First-principles data

When the reaction Hf(NMe2)4 → C8H23HfN4* + H* (by C-H scission; Hf(NMe2)4 = tetrakis(dimethylamido)hafnium) at a full inhibitor layer of tris(dimethylamino)(methyl)silane (bound by SiMe(NMe2)3 → SiC5H15N2* + C2H6N*; 1.3 per nm²), less one molecule per cell, on bare W(110) (1.48 nm² cell) is calculated with r2SCAN+rVV10, the Bader charge of the reacting W atom at the transition state is 0.21 e, the Bader charge of the reacting C atom at the transition state is 0.11 e and the Bader charge of the reacting H atom at the transition state is -0.15 e.